DFT-r2SCAN gives TiPtZn2 (F-43m) a net moment of 0.0 μB/atom.

DFT-r2SCAN gives GaIr2V (I4/mmm) a net moment of 0.1 μB/atom.

r2SCAN+rVV10 predicts that CaEuH2Se (P3m1) has a net moment of 1.4 μB/atom.

DFT-r2SCAN predicts that Br4CdCs2 (I4/mmm) has a net moment of 0.0 μB/atom.

r2SCAN+rVV10 predicts that AcPS4Th2 (Pna21) has a net moment of 0.0 μB/atom.

r2SCAN+rVV10 gives Cs3F4S2Sb (Pc) a net moment of 0.0 μB/atom.

DFT-PBE gives AgO3V (Pbcm) a net moment of 0.0 μB/atom.

DFT-r2SCAN gives AlB2-type B2Yb a net moment of 0.0 μB/atom.

DFT-PBE gives Cs2O5PdTe (Pm) a net moment of 0.0 μB/atom.

r2SCAN+U predicts that F4LiNi (Cmc21) has a net moment of 0.0 μB/atom.

DFT-r2SCAN gives Li7Pd (P-6m2) a net moment of 0.0 μB/atom.

r2SCAN+rVV10 predicts that KNa5O3 (R-3m) has a net moment of 0.0 μB/atom.